Simulation summary

| crystal | symmetry | method | lowest ω_opt(Γ) (< 0 if imaginary) [cm^-1] |
|---|---|---|---|
| Ni3Fe2Co | Amm2 | PET-OMat-S (machine-learned potential) | 92.74 |
| In₂B₄PSb₅ | Cm | PET-OMat-S (machine-learned potential) | 23.52 |
| Ca₂LaBiO₆ | R-3 | DFT-PBEsol | 126.9 |
| ordered Cs₀.₅K₀.₅AlPb | P4mm | PET-MAD-S 1.6 (machine-learned potential) | 24.05 |